Calculated properties

MACE-MPA-0 (machine-learned potential) run on Ga2CS in R3m finished: lowest optical phonon at the zone centre (negative if imaginary) = 80.75 cm⁻¹
MACE-MPA-0 (machine-learned potential) run on PdCd2Al in Pm finished: lowest optical phonon at the zone centre (negative if imaginary) = 45.80 cm⁻¹